First-principles data

PW6B95-D3(BJ)//ωB97X-D3(BJ) predicts that the vapor-phase ligand metathesis of BCl₂CH₂CH₃ with Zn(C₂H₅)₂ giving BCl(CH₂CH₃)₂ and Zn(C₂H₅)Cl (remark: not checked against measurements) has an enthalpy change from reactants to products at 298 K of -94.2 kJ mol⁻¹.

r2SCAN-D4//ωB97X-D3(BJ) gives the gas-phase conversion of Sn(CH₃)₄ to Sn(HCOO)(CH₃)₃ via protonolysis by HCOOH with release of CH₄ an enthalpy change from reactants to products at 298 K of -102.2 kJ mol⁻¹.

ωB97M-V//ωB97X-D3(BJ) predicts that the gas-phase ligand exchange TiHCpCl2 + SiH4 → TiH2CpCl + SiH3Cl (remark: not checked against measurements) has an enthalpy change from reactants to products at 298 K of 99.2 kJ mol⁻¹, a ΔG of reaction at 100 °C and 1 bar of 91.3 kJ mol⁻¹, a ΔG of reaction at 200 °C and 1 bar of 89.0 kJ mol⁻¹, a ΔG of reaction at 300 °C and 1 bar of 86.6 kJ mol⁻¹ and a ΔG of reaction at 400 °C and 1 bar of 84.2 kJ mol⁻¹.

PW6B95-D3(BJ)//ωB97X-D3(BJ) gives the gas-phase protolysis Ti(N(CH3)2)2Cl2 + HCOOH → Ti(N(CH3)2)(HCOO)Cl2 + HN(CH3)2 (remark: the same calculation in ωB97M-V missed its lab check on transition metals' reaction enthalpies) an enthalpy change from reactants to products at 298 K of -38.2 kJ mol⁻¹.

ωB97M-V//ωB97X-D3(BJ) gives the gas-phase conversion of SiH₂Cl₂ to SiHCl₂OCH₂CH₃ via protonolysis by CH₃CH₂OH with release of H₂ an enthalpy change from reactants to products at 298 K of -111.3 kJ mol⁻¹, a ΔG of reaction at 100 °C and 1 bar of -93.6 kJ mol⁻¹, a ΔG of reaction at 200 °C and 1 bar of -88.5 kJ mol⁻¹, a ΔG of reaction at 300 °C and 1 bar of -83.6 kJ mol⁻¹ and a ΔG of reaction at 400 °C and 1 bar of -78.9 kJ mol⁻¹.

ωB97M-V//ωB97X-D3(BJ) predicts that the gas-phase abstraction MoCp2Cl2 + H → MoCp2Cl + HCl (remark: this method missed its lab check on transition metals' reaction enthalpies) has an enthalpy change from reactants to products at 298 K of -150.3 kJ mol⁻¹, a ΔG of reaction at 100 °C and 1 bar of -164.5 kJ mol⁻¹, a ΔG of reaction at 200 °C and 1 bar of -167.9 kJ mol⁻¹, a ΔG of reaction at 300 °C and 1 bar of -171.1 kJ mol⁻¹ and a ΔG of reaction at 400 °C and 1 bar of -174.1 kJ mol⁻¹.

PW6B95-D3(BJ)//ωB97X-D3(BJ) gives the vapor-phase ligand metathesis of GeH₄ with Al(C₂H₅)₃ giving GeH₃CH₂CH₃ and AlH(C₂H₅)₂ (remark: not checked against measurements) an enthalpy change from reactants to products at 298 K of 9.0 kJ mol⁻¹.

PW6B95-D3(BJ)//ωB97X-D3(BJ) gives SiH₂(CH₃)(N(CH₃)₂)(g) + BH₃(g) → SiH₃N(CH₃)₂(g) + BH₂CH₃(g) (remark: not checked against measurements) an enthalpy change from reactants to products at 298 K of -11.6 kJ mol⁻¹.